Simulation summary

We ran DFT (r2SCAN) on cubic Li₂AuBi in F-43m, No. 216 and found that its avg. Bader vol. (Li) is 4.0 Å^3, its avg. Bader vol. (Au) is 32.8 Å^3 and its avg. Bader vol. (Bi) is 35.8 Å^3.
When orthorhombic Ti₃RhC in Imma, No. 74 is calculated with DFT (r2SCAN), the avg. Bader vol. (Ti) is 10.1 Å^3, the avg. Bader vol. (Rh) is 26.5 Å^3 and the avg. Bader vol. (C) is 13.5 Å^3.
When elpasolite Cs₂LiGdBr₆ is calculated with r2SCAN+rVV10, the avg. Bader vol. (Cs) is 38.9 Å^3, the avg. Bader vol. (Li) is 3.9 Å^3, the avg. Bader vol. (Gd) is 16.6 Å^3 and the avg. Bader vol. (Br) is 39.1 Å^3.
When orthorhombic BaCaTa₂O₇ in Immm, No. 71 is calculated with DFT (r2SCAN), the avg. Bader vol. (Ba) is 24.9 Å^3, the avg. Bader vol. (Ca) is 11.6 Å^3, the avg. Bader vol. (Ta) is 9.0 Å^3 and the avg. Bader vol. (O) is 14.3 Å^3.